| crystal | symmetry | case | method | remark | result |
|---|---|---|---|---|---|
| CGe5 | P3m1 | - | DFT (r2SCAN) | - | volumetric mass density 5.408 g cm⁻³; mean nearest-neighbour (NN) spacing 2.225 Å; a-axis length 3.779 Å; c-axis lattice parameter 9.314 Å; ⟨dNN⟩ (C site, 4-fold coordination) 2.190 Å |
| MgHfO3 | R-3 | on the lattice of CdHfO3 | r2SCAN+D3(BJ) | - | lowest ω_opt(Γ) (< 0 if imaginary) 97.96 cm^-1; average ε∞ 3.667; orientationally averaged refractive index in the long-wavelength limit 1.915; linear birefringence (e-ray index minus o-ray index) -0.132 |
| GeSb2Se4 | R-3m | - | rev-vdW-DF2 | doubtful: it includes the strain energy of another functional's geometry | E_f -0.26 eV per atom |
| ordered Mg0.8Zn0.2Te | I-4m2 | - | SCAN+rVV10 | - | hole conductivity effective mass (directional harmonic mean) 0.437 mₑ |
| InGaPSb | R3m | - | r2SCAN0 | - | computed Eg (direct) 0.523 eV |
| Li-Cu compound LiCu3 | R-3m | - | hybrid DFT (HSE06) | - | average volume per atom 12.2 Å^3/atom |
| Au-Cu-Ga compound AuCuGa | P3m1 | - | r2SCAN+SOC | - | computed bandgap 0.00 eV |
| InB3Sb2As2 | Amm2 | -4.5% biaxial strain in the (001) plane | DFT (r2SCAN) | without LO-TO splitting | ω_max(Γ) 641 cm^-1 |
| Cs3K2AgSb2 (cesium potassium silver antimonide) | R-3m | -3% biaxial strain parallel to (0001) | TPSSh | - | average volume per atom 40.6 Å^3/atom |
| Mg-Y-Sn compound MgYSn2 | P4/mmm | +2.25% [001]/[110] shear strain | rMS-RPBEl | - | N(E) within ~0.2 eV of EF 0.460 states/eV per atom; avg. Fermi velocity vF 7.161 10⁵ m/s; E_strain 1.178 meV/atom; shear stress τ 0.656 GPa |
| Co-Pd-Ni compound CoPdNi4 | P3m1 | +1.2% strain applied along the [11-20] axis | EAM (force field) | - | average volume per atom 11.8 Å^3/atom |
| Ta-Ti-Ru compound TaTiRu3 | Cmcm | - | rev-vdW-DF2 | - | computed bandgap 0.00 eV |